Calculations on germanium substituting for silicon (Ge(Si)) in tetragonal tungsten disilicide (#139) (substitution level 1/18) with DFT-PBE yield a ΔE_sub of 0.76 eV.
Calculations on indium substituting for silicon (In(Si)) (site 2 of 2) in tetragonal ordered Si2.5Ge0.5N4 (#82) (doped with 20% indium) with DFT-r2SCAN yield a total magnetization of the cell of 1 Bohr magnetons and a maximum local spin moment of 0.118 Bohr magnetons.
Calculations on cubic Mn4CoNi3Al4Si4 (#215) with DFT-PBE yield a density of states N(E) averaged over approximately E_F ± 0.4 eV of 0.446 states/eV per atom and a mixing energy relative to MnCoAlSi and MnNiAlSi in the F-43m structure of -19.05 meV/atom.
Calculations on Mo2Cr (I4/mmm) with WC yield a calculated bandgap of 0.00 eV.
Calculations on Pt2Al3 (P-3m1) with DFT (LDA) yield a density of states N(E) averaged over approximately E_F ± 0.2 eV of 0.172 states/eV per atom.
Experiment gives GaTe (C2/m) a band gap of 1.8 eV (layered, 0 K). With DFT (LDA), we obtain for monoclinic gallium telluride a calculated bandgap of 0.63 eV.
Calculations on trigonal ordered Cd0.5Zn0.5S0.5Se0.5 (#156) with DFT (LDA) (remark: doubtful: it includes the strain energy of another functional's geometry) yield a ΔE_f of -0.62 eV per atom.
Calculations on TaZrTe3S (Pm) with PBE+D3(BJ) yield a ΔE_f of -0.76 eV per atom.
Calculations on tetragonal Cu2CdSiSe4 (#82) with revPBE+D3(BJ) yield a calculated largest gap near E_F of 0.586 eV and a calculated HOMO-LUMO gap of 0.586 eV.
With DFT-PBE, we obtain for the (100) face of orthorhombic perovskite lanthanum gallate (film 8.3 angstroms in thickness) an ionization potential of 5.98 eV.
Calculations on the (100) face of orthorhombic In2GaP2As (#44) (film 8.2 angstroms in thickness) with r2SCAN+D3(BJ) yield an ionization potential of 5.33 eV.
Calculations on the (11-20) face of trigonal ordered Ga0.5Al0.5P (#156) (film 9.6 angstroms in thickness) with DFT-PBEsol yield an avg. NN distance r_NN of 2.331 Å, a film thickness (nucleus to nucleus) of 8.057 Å and a minimum interatomic distance of 2.290 Å.
With SevenNet-0 (machine-learned potential), we obtain for orthorhombic MnCoB2 (#31) an average volume per atom of 8.0 Å3/atom.
With MACE-MPA-0 (machine-learned potential), we obtain for the (110) face of B2 nickel monoaluminide (film 8.1 angstroms in thickness) a surface energy γ of 1.56 J/m².
With DFT-PBEsol, we obtain for the (100) face of orthorhombic rubidium trisulfide (#36) (film 11.0 angstroms in thickness) a calculated bandgap of 1.38 eV.
With DFT (LDA), we obtain for B2 IrAl an average volume per atom of 13.2 Å3/atom.